ordered CaPt2Ga1.5Al0.5 (space group P-4m2)
functional: r2SCAN
ρλ along the worst axis: 26.0 ×10⁻¹⁶ Ω m²

SrPd2Zn5 (space group Immm)
functional: r2SCAN
ρλ along the worst axis: 14.8 ×10⁻¹⁶ Ω m²

Sc5In2Si (space group I4/mcm)
functional: r2SCAN
ρλ along the worst axis: 34.3 ×10⁻¹⁶ Ω m²
current spin polarization: 5 %

CaPtSb (space group P-6m2)
functional: r2SCAN
ρλ along the worst axis: 16.5 ×10⁻¹⁶ Ω m²

LaRh3Ga2 (space group P6/mmm)
functional: r2SCAN
ρλ along the worst axis: 24.7 ×10⁻¹⁶ Ω m²

Ag8Zn3Al2 (space group C2/m)
functional: r2SCAN
ρλ along the worst axis: 18.7 ×10⁻¹⁶ Ω m²

LaCo2Al9 (space group I4_1/amd)
functional: r2SCAN
ρλ along the worst axis: 43.7 ×10⁻¹⁶ Ω m²

CaIn3Bi4 (space group C2/m)
functional: r²SCAN+rVV10
ρλ along the worst axis: 22.5 ×10⁻¹⁶ Ω m²